DFT results

According to r2SCAN, LaAg₅Se₄ [No. 12] (-0.8% biaxial strain parallel to (100)) has an E_strain of 0.585 meV/atom and an avg. in-plane stress (+ = tension) of -0.436 GPa.